Calculated properties

Task: estimate the HSE06 result for glassy silicon yttrium aluminum oxide (Si0.68Y0.18Al0.14O1.84) (remark: a learned potential made the glass).
Answer: calculated band gap including tail states 5.83 eV

Q: What does r²SCAN+rVV10 give for glassy zirconium titanium silicon aluminum oxide (Zr0.66Ti0.14Si0.12Al0.08O1.96) (remark: a learned potential made the glass)?
A: The density is 4.711 g/cm^3, the Young's modulus E is 131 GPa, the average coordination number of the cations is 5.94, the mean bond length is 2.046 Å and the energy of formation from the elements is -3.49 eV atom⁻¹.

Q: What does r²SCAN give for glassy IGTO (In:Ga:Sn = 57:33:10) (remark: a learned potential made the glass)?
A: The low-frequency dielectric constant is 14.9.

Q: What does r²SCAN+rVV10 give for glassy zinc gallium hafnium oxide (Zn0.59Ga0.3Hf0.11O1.26) (remark: a learned potential made the glass)?
A: The density is 6.095 g/cm^3, the Young's modulus E is 106 GPa, the average coordination number of the cations is 4.52, the mean bond length is 1.975 Å and the energy of formation from the elements is -2.02 eV atom⁻¹.

Q: What does r²SCAN+rVV10 give for glassy IGZO (Zn:Ga:In = 53:40:7) (remark: a learned potential made the glass)?
A: The density is 5.453 g/cm^3, the Young's modulus E is 98.9 GPa, the average coordination number of the cations is 4.38, the mean bond length is 1.956 Å and the energy of formation from the elements is -1.77 eV atom⁻¹.

Task: estimate the r²SCAN with HSE06's shift result for amorphous Ge16Te38Se28S18 (remark: a learned potential made the glass; this method failed a lab check: Tauc gap, between like materials).
Answer: calculated Tauc optical gap 0.983 eV

Q: What does r²SCAN give for glassy HfAlZrON (25.8 at.% Hf, 9.9 at.% Al, 2.3 at.% Zr, 44 at.% O and 18 at.% N) (remark: a learned potential made the glass)?
A: The low-frequency dielectric constant is 19.4.

Task: estimate the HSE06 result for amorphous As50S43Te7 (remark: a learned potential made the glass).
Answer: calculated band gap excluding tail states 2.25 eV